First-principles data

Task: estimate the r2SCAN result for a (101) slab of CoPt4Ni (space group P4/mmm, no. 123) (10.5 Å thin film).
Answer: average nearest-neighbour interatomic distance 2.560 angstrom, film thickness (nucleus to nucleus) 9.592 angstrom and smallest interatomic separation 2.511 angstrom

Q: What does HSE06 give for a (11-20) slab of Pb3Sn2Se4Te (space group R3m, no. 160) (4.3 Å thin film)?
A: The surface energy γ is 0.14 J/m².

Q: What does r2SCAN give for B_i× in CaPtGa (space group P-6m2, no. 187) (36-atom simulation cell)?
A: The largest displacement of a host atom is 0.513 angstrom.

Task: estimate the HSE06 result for ordered CsK0.5Na0.5AuAs (space group Pm, no. 6).
Answer: mean atomic volume 34.3 A^3/atom

Task: estimate the r2SCAN result for chalcopyrite MgSiAs2.
Answer: shear modulus (VRH average) 32.60 GPa, VRH Young's modulus 84.03 GPa, single-crystal elastic constant C11 106.7 GPa, single-crystal elastic constant C12 46.20 GPa, single-crystal elastic constant C13 54.62 GPa and single-crystal elastic constant C33 77.60 GPa

Q: What does HSE06 give for Nb substituting for Zr in Zr4NiCu (space group I422) (1 in 16) (remark: doubtful: the cells may differ in a second way, such as a distortion that only some of them made, so their differences needn't come from the stated change)?
A: The substitution energy is 0.33 eV.

Q: What does r2SCAN give for Hf_Mo (site 3 of 5) in TaWMo14 (space group P4/mmm, no. 123) (1 in every 28 substituted)?
A: The substitution energy is -0.40 eV.

Q: What does HSE06 give for a (101) slab of LaGa6 (space group P4/nbm, no. 125) (4.7 Å thin film) (remark: doubtful)?
A: The mean density of states in a window of roughly ±0.2 eV centred on E_F is 0.464 states/eV per atom.

Q: What does HSE12s give for a (101) slab of Y5RuAg4 (space group P4/mmm, no. 123) (10.3 Å thin film) (remark: doubtful: it includes the strain energy of another functional's geometry)?
A: The surface energy γ is 1.23 J/m².

Q: What does LDA give for a (11-20) slab of ordered AlP0.4Sb0.6 (space group R3m, no. 160) (8.3 Å thin film)?
A: The ionization energy is 5.26 eV.

Q: What does r2SCAN+SOC give for PtPd3Au2 (space group P4/mmm, no. 123)?
A: The mean density of states in a window of roughly ±0.4 eV centred on E_F is 0.995 states/eV per atom.

Task: estimate the vdW-DF-cx result for HfTa4N4 (space group I4/m, no. 87).
Answer: mean density of states in a window of roughly ±0.4 eV centred on E_F 0.388 states/eV per atom